DFT results

- (110)-oriented GaAl3N4 surface in P-43m, top layer Al2N2, then GaAlN2, from the bulk band edges: HSE06 electron affinity (EA) 2.16 eV
- GaAl3As4 in P-43m, (210) surface, ending in half a plane of Al over half a plane of As, Al (out of GaAl) and 2 As, from the bulk band edges: HSE06 electron affinity (EA) 3.70 eV
- (31-1)-oriented Ca2Rh3O8 surface in C2/m, top layer 2 O, then Rh, from the bulk band edges: r²SCAN electron affinity (EA) 4.82 eV
- (110)-oriented Hg2ZnS3 surface in Cmc21, top layer HgS, then HgS, from the bulk band edges: HSE06 electron affinity (EA) 4.83 eV
- (21-30)-oriented wurtzite indium antimonide surface in P63mc, top layer InSb, then InSb, from the bulk band edges: HSE06 electron affinity (EA) 4.36 eV [experiment: InSb (zincblende, F-43m): electron affinity = 4.59 eV (298 K)]
- Mg3Ta6O11 in P-3m1, (01-11) surface, ending in Ta4O5 over Mg, from the bulk band edges: HSE06 electron affinity (EA) 2.58 eV
- (11-20)-oriented K6CoSe4 surface in P63mc, top layer K, then KSe, from the bulk band edges: r²SCAN+rVV10 electron affinity (EA) 0.94 eV
- (001)-oriented CuMg2AlSe4 surface in I-42m, top layer a half-occupied layer of Mg, then 2 Se, from the bulk band edges: r²SCAN electron affinity (EA) 4.55 eV
- (0001)-oriented Mg2Al2Se5 surface in P-3m1, top layer Se, then Al, from the bulk band edges: r²SCAN+rVV10 electron affinity (EA) 3.35 eV
- (010)-oriented γ-dicalcium silicate surface, top layer a half-occupied layer of Ca, then O, from the bulk band edges: HSE06 electron affinity (EA) 0.40 eV
- (010)-oriented brannerite-type copper metavanadate surface in C2/m, top layer CuV2O6, then CuV2O6, from the bulk band edges: r²SCAN electron affinity (EA) 5.90 eV
- Pb5ZrTi4O15 in Cmm2, (130) surface, ending in PbO over O, from the bulk band edges: HSE06 electron affinity (EA) 2.70 eV
- (010)-oriented TiNbSbO6 surface in P-1, top layer O, then O and O, from the bulk band edges: HSE06 electron affinity (EA) 4.33 eV
- (100)-oriented marcasite-type iron diselenide surface in Pnnm, top layer Se, then Fe, from the bulk band edges: HSE06 electron affinity (EA) 4.43 eV
- Ag2MgSnSe4 in I-4, (112) surface, ending in 3 Se (out of 4 Se) over Ag2MgSn, from the bulk band edges: HSE06 electron affinity (EA) 5.20 eV
- (10-10)-oriented BaAg2MgV2O8 surface in P-3, top layer O (out of AgVO2), then AgVO (out of AgVO2) and O, from the bulk band edges: r²SCAN electron affinity (EA) 3.75 eV